First-principles data

LDA run on Sn7Ge9 (P3m1, no. 156), neutral Ge vacancy defect (Vac_{Ge}) (site 3 of 9), cell size N_atoms = 48 (remark: doubtful) finished: total spin magnetic moment of the cell = 0.000 Bohr magnetons
r²SCAN run on Ta2NiO6 (P4_2/mnm, no. 136), substitutional Mg on the Ni site (Mg_{Ni}), 1/4 substitution finished: total spin magnetic moment of the cell = 6 Bohr magnetons, maximum site-projected spin moment = 1.691 Bohr magnetons
PBEsol run on V2Ca3O8 (C2/m, no. 12), substitutional K on the Ca site (K_{Ca}) (site 1 of 2), 16.7% K doping finished: total spin magnetic moment of the cell = 1 Bohr magnetons, maximum site-projected spin moment = 0.148 Bohr magnetons
PBEsol run on Bi2SSe2 (C2/m, no. 12), substitutional Ge on the Bi site (Ge_{Bi}), 1/14 substitution (remark: doubtful: the moment doesn't fit the electron count, so bands are partly filled on this k-mesh) finished: total spin magnetic moment of the cell = 0.833 Bohr magnetons, maximum site-projected spin moment = 0.109 Bohr magnetons
HLE16 run on M-TaYO4, substitutional Te on the Ta site (Te_{Ta}), 1/4 substitution finished: total spin magnetic moment of the cell = 0.996 Bohr magnetons, maximum site-projected spin moment = 0.211 Bohr magnetons
r²SCAN run on tetragonal perovskite HfSrO3, substitutional Ta on the Sr site (Ta_{Sr}), 1/8 substitution finished: total spin magnetic moment of the cell = 3.001 Bohr magnetons, maximum site-projected spin moment = 1.850 Bohr magnetons
PBEsol run on Li2CoGeS4 (Pc), As substituting for S (site 1 of 4), 1 in 16 finished: total spin magnetic moment of the cell = 11 Bohr magnetons, maximum site-projected spin moment = 2.108 Bohr magnetons
HSE06 run on cubic FeBaO3, substitutional Ta on the Ba site (Ta_{Ba}), 1/8 substitution (remark: doubtful) finished: total spin magnetic moment of the cell = 35 Bohr magnetons
r²SCAN run on Al2PAs (P1, no. 1), substitutional Si on the As site (Si_{As}) (site 4 of 4), 1/8 substitution (remark: doubtful: the moment doesn't fit the electron count, so bands are partly filled on this k-mesh) finished: total spin magnetic moment of the cell = 0.557 Bohr magnetons, maximum site-projected spin moment = 0.095 Bohr magnetons
PBEsol+SOC run on Mg2SiO4 (P-3m1, no. 164), substitutional Be on the Si site (Be_{Si}), 1/6 substitution finished: total spin magnetic moment of the cell = 1.999 Bohr magnetons, maximum site-projected spin moment = 0.414 Bohr magnetons, magnitude of the largest atomic orbital magnetic moment = 0.031 Bohr magnetons
PBEsol run on K3YB2O6 (Pnnm), Cl substituting for O (site 2 of 2), 1 in 24 (remark: doubtful) finished: total spin magnetic moment of the cell = 0.250 Bohr magnetons, maximum site-projected spin moment = 0.007 Bohr magnetons
PBEsol run on Zn2MgS3 (Cmc2_1, no. 36), neutral Zn vacancy defect (Vac_{Zn}), cell size N_atoms = 48 (remark: doubtful: the moment doesn't fit the electron count, so bands are partly filled on this k-mesh) finished: total spin magnetic moment of the cell = 0.743 Bohr magnetons, maximum site-projected spin moment = 0.131 Bohr magnetons
AM05 run on orthorhombic perovskite ZrCaO3, substitutional Ta on the Ca site (Ta_{Ca}), 12.5% Ta doping finished: total spin magnetic moment of the cell = 0.999 Bohr magnetons, maximum site-projected spin moment = 0.510 Bohr magnetons
PBEsol run on Hf2PbBaO6 (Pmm2, no. 25), substitutional N on the O site (N_{O}) (site 4 of 4), 16.7% N doping (remark: doubtful: the moment doesn't fit the electron count, so bands are partly filled on this k-mesh) finished: total spin magnetic moment of the cell = 0.678 Bohr magnetons, maximum site-projected spin moment = 0.336 Bohr magnetons
TM run on LaZr2NbO8 (C2), neutral Zr vacancy (4-fold site), 24-atom cell finished: total spin magnetic moment of the cell = 4 Bohr magnetons, maximum site-projected spin moment = 0.546 Bohr magnetons
N12 run on SnNiCu2O4 (P2/m, no. 10), neutral Ni vacancy defect (Vac_{Ni}), cell size N_atoms = 32 finished: total spin magnetic moment of the cell = 4.001 Bohr magnetons, maximum site-projected spin moment = 1.371 Bohr magnetons
PBEsol+U+D3(BJ)-ATM run on UMgBa2O6 (Fm-3m, no. 225), neutral antisite Mg on the U sublattice (Mg_{U}), cell size N_atoms = 40 finished: total spin magnetic moment of the cell = 4 Bohr magnetons, maximum site-projected spin moment = 0.406 Bohr magnetons
vdW-DF-C09 run on HfZrSn2S8 (P2/m), neutral Cu interstitial, 24-atom cell (remark: doubtful) finished: total spin magnetic moment of the cell = 0.266 Bohr magnetons, maximum site-projected spin moment = 0.035 Bohr magnetons
r²SCAN run on HgAcO6I (P312, no. 149), neutral F interstitial (F_{i}), cell size N_atoms = 27 (remark: doubtful) finished: total spin magnetic moment of the cell = 1 Bohr magnetons
PBEsol run on CuAgRb2Br4Cl2 (I4/mmm, no. 139), substitutional Te on the Cl site (Te_{Cl}), 1/8 substitution (remark: doubtful) finished: total spin magnetic moment of the cell = 0.487 Bohr magnetons, maximum site-projected spin moment = 0.108 Bohr magnetons
r²SCAN run on La2MgSiO6 (R-3, no. 148), substitutional Cu on the Mg site (Cu_{Mg}), 1/7 substitution finished: total spin magnetic moment of the cell = 1 Bohr magnetons, maximum site-projected spin moment = 0.693 Bohr magnetons
vdW-DF-cx run on TlNaFr2Cl6 (Fm-3m, no. 225), neutral antisite Na on the Tl sublattice (Na_{Tl}), cell size N_atoms = 40 (remark: doubtful: the cell's symmetry or starting geometry may have kept it from a lower structure) finished: total spin magnetic moment of the cell = 1.986 Bohr magnetons, maximum site-projected spin moment = 0.189 Bohr magnetons
PBEsol run on Cu2NaKTe2 (P-3m1, no. 164), substitutional Sb on the Te site (Sb_{Te}), 1/8 substitution (remark: doubtful) finished: total spin magnetic moment of the cell = 0.238 Bohr magnetons, maximum site-projected spin moment = 0.027 Bohr magnetons
r²SCAN run on Co3MnLa2As4 (P-4m2, no. 115), substitutional Ge on the As site (Ge_{As}) (site 2 of 3), 1/16 substitution (remark: not the ground state) finished: total spin magnetic moment of the cell = 21.35 Bohr magnetons